Calculated properties

| Crystal | Symmetry | Theory | Result |
|---|---|---|---|
| La5Cu2Ag | I4/mcm, no. 140 | r2SCAN | EFG Vzz (Cu) 5.38 ×10²¹ V/m²; copper electric field gradient (EFG) asymmetry parameter 0.20; Cu quadrupolar coupling magnitude 28.6 MHz; highest ν_NQR(Cu) 14.4 MHz; EFG Vzz (Ag) -7.02 ×10²¹ V/m²; silver electric field gradient (EFG) asymmetry parameter 0.00 |
| Yb7Ni4Sn13 | P4/m, no. 83 | r2SCAN | PDOS(EF) of ytterbium 5d orbitals per eV per atom of Yb 0.36; PDOS(EF) of ytterbium 4f orbitals per eV per atom of Yb 1.17; PDOS(EF) of nickel 3d orbitals per eV per atom of Ni 0.42; PDOS(EF) of tin 5s orbitals per eV per atom of Sn 0.041; PDOS(EF) of tin 5p orbitals per eV per atom of Sn 0.29 |